DFT results

Formula, Space group, System, Method, Result
MgPdTe₄, P2₁/c, "(010) biaxial strain, ε = +1%", PBEsol, unit-cell parameter a 6.785 Å; lattice parameter b 6.758 Å; lattice constant c 6.969 Å; calculated density 6.664 g/cm^3; mean nearest-neighbour distance 2.736 Å; shortest Te–neighbor distance in the first coordination shell 2.680 Å
Al₁₅Co₇Ti₈, Imm2, -, PBE, unit-cell parameter a 8.402 Å; lattice parameter b 8.437 Å; lattice constant c 11.91 Å